Computed values

GW (G0W0@PBE) run on cubic ZrSrO3 [Pm-3m, cubic], (111) in-plane biaxial strain of +3% finished: calculated Eg = 4.42 eV